Calculated properties

formula  symmetry  case  functional  remark  result
ordered SnS0.5Se0.5  R-3m  (11-20) slab, d_slab = 6.3 Å  DFT-PBE  -  average nearest-neighbor distance 2.809 angstrom; slab thickness d between the centres of the outermost atoms 4.053 angstrom; minimum nearest-neighbour distance 2.701 angstrom
SnPS3  R-3  Ga substituting for Sn, 1 in 6  r2SCAN+rVV10  -  length of lattice vector a 6.522 angstrom; lattice parameter c 19.23 angstrom; ⟨dNN⟩ (dopant site, 6-fold coordination) 2.729 angstrom; ΔV/V (per-atom volumes) -1.461 %
AlB2-type TaB2  P6/mmm  Nb substituting for Ta, under +0.75% of biaxial strain in the (0001) plane, 1 in 8  DFT-PBE  -  density of states within about 0.4 eV of the Fermi energy 0.322 states/eV per atom
TiTaMo2Si8  C222  neutral Mo vacancy, 24-atom host supercell, chemical potentials taken from the elemental phases  AM05  doubtful: it includes the strain energy of another functional's geometry  formation energy 3.19 eV
Hf3S5Se  P3m1  P-for-S substitution (site 1 of 5), 1 of 20 replaced  DFT-PBE  doubtful: it includes the strain energy of another functional's geometry  substitutional energy 2.35 eV
Y3Ru  Pnma  (100) surface, 10.8 Å film  DFT-PBEsol  -  work function φ 2.83 eV
cubic Na3SbS4  -  (001) slab, d_slab = 17.8 Å  DFT (r2SCAN)  -  electron affinity χ 3.97 eV
Ta2ZnS4  P-3m1  Ni-for-Zn substitution, 1 of 4 replaced  vdW-DF  -  net μ_spin per cell 0.727 μB; largest on-site spin moment 0.455 μB